Calculated properties

## a free-standing (001) film of 6 cation layers cut from antipolar orthorhombic (Pbca) ZrO2, indexed on a 10.1 × 5.3 × 5.1 Å cell, bare, doped with 1 La for Zr and 1 interstitial H per 53 Å² cell, dopants in the middle layers
PBEsol on r²SCAN+rVV10 geometries results
remark: not checked against measurements; includes a rearrangement of a face
solution energy relative to hexagonal La$_2$O$_3$, H$_2$O and monoclinic ZrO$_2$: 0.196 eV per La
absolute change in vacuum-level offset upon doping: 0.44 eV

## freestanding HfO$_2$ membrane with (111) faces and 6 cation layers, derived from the polar oIII polymorph (Pca2_1), polar axis along c, 1×2 cell of 90 Å² with 2 La on Hf sites in the middle layers, 1 O vacancy, and 2 each of OH⁻ added on the positive face and H⁺ on the negative face
r²SCAN+rVV10 results
remark: not checked against measurements
La dissolution energy from hexagonal-phase La$_2$O$_3$, with monoclinic HfO$_2$ as by-product: 0.797 eV per La